Computed values

Bi2S2Te (R3m) / DFT (LDA) / theoretical widest gap near the Fermi level: 0.710 eV / theoretical gap between filled and empty levels: 0.710 eV
Nb3P4Ta (Cm), tungsten incorporated on the tantalum sublattice (site 2 of 2), 1 out of 4 / DFT-HSE06 / density of states within about 0.4 eV of the Fermi level: 0.219 states/eV per atom
Ba4LaO12Ru3 (R-3m), iridium incorporated on the ruthenium sublattice (site 1 of 2), 1 out of 6 / DFT-r2SCAN (remark: not the ground state) / lattice constant a: 5.933 Å / lattice constant c: 29.94 Å / mean distance from the doped site to its 6 nearest neighbours: 2.031 Å / change in volume per atom: 0.178 %
LaNi2Pt (C2/m), neutral nickel vacancy defect, calculated in a cell of 36 atoms / DFT-r2SCAN / density of states within about 0.4 eV of the Fermi level: 0.791 states/eV per atom
HfMgO6Y2 (R3), phosphorus incorporated on the oxygen sublattice (site 1 of 2), 1 out of 24 / DFT-HSE06 / lattice constant a: 5.587 Å / lattice constant c: 14.62 Å / change in volume per atom: 3.883 %
KNaPdS2 (Cmc21), (010) face, film 11.0 angstroms in thickness / HISS / electron affinity: 2.83 eV
Ge4Si3Sn5 (Cm), neutral silicon vacancy defect (next to 3 Ge and 1 Si), calculated in a cell of 36 atoms / DFT-HSE06 / density of states within about 0.4 eV of the Fermi level: 0.124 states/eV per atom
CNbTa (P3m1), scandium incorporated on the niobium sublattice (site 4 of 5), 20% Sc substitution / r²SCAN+SOC / density of states within about 0.4 eV of the Fermi level: 0.412 states/eV per atom
HI2K (I4/mcm), (100) face, film 7.9 angstroms in thickness / DFT-HSE06 / electron affinity: 1.81 eV
osmium(IV) chloride (Cmmm), antimony incorporated on the osmium sublattice, 1 out of 6 / rVV10 (remark: doubtful) / net spin moment of the cell: 2.956 μB
BGeNaO4 (I-4), (100) face, film 7.2 angstroms in thickness / vdW-DF-cx / electron affinity: 2.40 eV
N3NbTa2 (P63/mmc) / TM / density of states within about 0.4 eV of the Fermi level: 0.270 states/eV per atom
ThCr2Si2-type As2BaRu2, (101) face, film 3.9 angstroms in thickness / DFT-PBEsol (remark: doubtful: the gap is so narrow that the bands may be crossed or inverted) / theoretical smallest direct gap: 0.101 eV
CrPt14Rh (P4/mmm), neutral platinum vacancy defect (site 2 of 5), calculated in a cell of 32 atoms / DFT-PBEsol (remark: doubtful) / net spin moment of the cell: 4.813 μB / largest spin moment on one atom: 2.666 μB
Sn4S5 (I4/m), neutral Sn vacancy, 36-atom cell / HISS / density of states within about 0.4 eV of the Fermi level: 0.252 states/eV per atom
Ag7Pt3 (Pmm2), (110) face, film 9.2 angstroms in thickness / DFT-HSE06 (remark: doubtful: it includes the strain energy of another functional's geometry) / surface energy: 0.93 J/m²
YNiIn2 (Cmcm), (001) surface, 7.3 Å film / DFT-HSE06 (remark: doubtful: it includes the strain energy of another functional's geometry) / surface energy: 1.41 J/m²
Cu2PtRh (R3m), (11-20) face, film 6.6 angstroms in thickness / DFT-r2SCAN / work function: 4.64 eV
CHf3N2Nb (I4mm) / PBEsol+DMFT / largest lasting moment of a d shell in the paramagnet: 0.080 μB / largest instantaneous moment of a d shell: 1.642 μB / mass enhancement of the quasiparticles: 1.039
Ge4Ni4Pt3 (P3m1), neutral platinum vacancy defect (14-fold site), 33-site supercell, all Δμ = 0 relative to the elemental phases / BEEF-vdW (remark: doubtful: it includes the strain energy of another functional's geometry) / formation energy: 0.52 eV
arsenic(III) selenide (C2/m), niobium incorporated on the arsenic sublattice (3-fold site), 1 out of 12 / DFT (LDA) / theoretical widest gap near the Fermi level: 0.521 eV / theoretical gap between filled and empty levels: 0.000 eV; vs measured: undoped As2Se3 (amorphous): optical gap 1.76 eV (Tauc plot)
BaMgO8S2 (R-3), niobium incorporated on the sulfur sublattice, 1 out of 8 / DFT-r2SCAN / substitution energy: -0.19 eV
Mo2TaTi3 (P4/mmm) / MACE-MPA-0 (machine-learned potential) / shear modulus (Hill average): 34.28 GPa / Young's modulus (Hill average): 94.62 GPa / elastic constant C11: 218.8 GPa / elastic constant C12: 89.90 GPa / elastic constant C13: 90.19 GPa / elastic constant C33: 205.3 GPa
HfS2Se3TeZr2 (Cm) / DFT (LDA) (remark: doubtful: it includes the strain energy of another functional's geometry) / energy of mixing from HfZr2Se3Te3 and HfZr2Se3S3 in the Cm structure: 5.614 meV/atom